Calculated properties

Crystal; Space group; Case; expt.; Functional; Remark; Work function [eV]
Al3Ta; I4/mmm; (213) surface, outer planes as cut: Al/Al/Ta/Al at depths of 0.0/0.4/0.7/1.1 Å, axes: 3.8 × 3.8 × 8.6 Å; Al3Ta (phase not stated): work function 3 eV (1500 K, approximate); r2SCAN+rVV10//rev-vdW-DF2; not checked against measurements; 4.28
Ru; P6_3/mmc; (30-31) facet, unreconstructed, terrace ending in a close pair of planes, vicinal to (10-10), second lowest-energy edge termination in PBEsol, whose least coordinated atom is Ru with 6 neighbours; Ru (hexagonal close packed, P63/mmc): work function 4.71 eV; DFT (PBEsol); not checked against measurements; 4.57
Ti(0001) under 3% of biaxial tension; -; -; -; r2SCAN+rVV10; -; 3.99
AlRu; Pm-3m; (111) facet, outer planes as cut: Ru/Al/Ru/Al at depths of 0.0/0.9/1.7/2.6 Å; -; RPBE//rev-vdW-DF2; not checked against measurements; 4.35